* Hf3STe4Se (P1): HSE06+D3(BJ) computed electronic band gap 0.39 eV
* IrPdLaGe2 (I-4m2), on the lattice of LaCoIrGe2: hybrid DFT (HSE06) computed electronic band gap 0.00 eV
* HfCu2Rb2S4 (C222): HSEsol computed electronic band gap 3.14 eV
* B4P2AsSb (Amm2), at 5 GPa: hybrid DFT (HSE06) computed electronic band gap 1.25 eV
* Be4CdS2Se3 (Imm2), -3% uniaxial strain along [010]: hybrid DFT (HSE06) computed electronic band gap 2.87 eV
* GaAgMgSe3 (Cm): r²SCAN+D3(BJ) computed electronic band gap 0.79 eV
* CdSiS3 (R-3): DSH computed electronic band gap 2.38 eV
* AlInS2 (Cm): r²SCAN+rVV10 computed electronic band gap 0.76 eV